a bilayer of GaSe-type Ga2SSe (S-Ga-Ga-Se from the bottom) on GaSe in AbbA CaaC stacking (stacking sequence read from the bottom up, capital letters denote anions, lattice-matched by strain) was studied in optB86b-vdW (remark: not checked against measurements; sensitive to the choice of valence shells), where its E − E(AbbA BccB) equals 2.66 meV per unit cell and its vertical distance between the nearest atomic planes of adjacent layers equals 3.175 Å.

a parallel bilayer of GaSe in AbbA AbbA stacking (at -2% biaxial strain, sites lettered from the bottom, anions in capitals) was studied in HSE06-D3(BJ) on r2SCAN+rVV10 geometries (remark: not checked against measurements; sensitive to the layer spacing, which this method didn't relax), where its E − E(AbbA BccB) equals 98.39 meV per unit cell.